Simulation summary

[PBEsol] L10 AuPd (P4/mmm): energy of mixing from Pd and Au in the Fm-3m structure = -79.94 meV/atom